Within DFT-PBEsol, Pt on the Nb site (Pt_Nb) in niobium disilicide (NbSi2) (space group P6222) (remark: not checked against measurements) is found to have a formation energy relative to that of Pt's most stable site (extreme Nb-rich limit, where a native defect costs no energy) of 2.93 eV, a formation energy relative to that of Pt's most stable site (extreme Si-rich limit, where a native defect costs no energy) of 0.00 eV and a formation energy relative to that of Pt's most stable site (chemical potentials midway between their two extremes) of 0.00 eV.
Within DFT-PBEsol, Pt on the Ru site (Pt_Ru) in ruthenium monosilicide (RuSi) (space group Pm-3m) (remark: not checked against measurements) is found to have a formation energy relative to that of Pt's most stable site (extreme Ru-rich limit, where a native defect costs no energy) of 0.00 eV, a formation energy relative to that of Pt's most stable site (extreme Si-rich limit, where a native defect costs no energy) of 0.00 eV and a formation energy relative to that of Pt's most stable site (chemical potentials midway between their two extremes) of 0.00 eV.